Calculations on SnWS4 (P-4m2, No. 115) (at the lattice parameters of TiSnS4) with DFT (r2SCAN) yield a ⟨dNN⟩ of 2.487 Å and an average distance from the W site to its 6 nearest neighbors of 2.477 Å.